PBE gives monoclinic La4CuGaO8 (No. 12) (remark: doubtful: it includes the strain energy of another functional's geometry) a formation energy from the elements of -2.7 eV/atom.

PBE+U predicts that Sr4RuCrO8 (Cmmm) has a formation energy from the elements of -2.7 eV/atom.

PBE gives tetragonal Ca2AgInO4 (No. 123) a formation energy from the elements of -1.7 eV/atom.

rev-vdW-DF2 gives trigonal WZrSeTe3 (No. 156) a formation energy from the elements of -0.5 eV/atom.

MACE-MPA-0 (machine-learned potential) gives monoclinic In4Ga2As3Sb3 (No. 5) a formation energy from the elements of -0.2 eV/atom.

RPBE gives trigonal ReRu (No. 156) (remark: doubtful: it includes the strain energy of another functional's geometry) a formation energy from the elements of 0.0 eV/atom.

MACE-MPA-0 (machine-learned potential) predicts that LaMn2Co3 (P6/mmm) has a formation energy from the elements of 0.0 eV/atom.

MACE-MPA-0 (machine-learned potential) predicts that triclinic Y2Sc2InN5 (No. 1) (P1 atomic arrangement with 63% mixed pairs) has a formation energy from the elements of -1.4 eV/atom.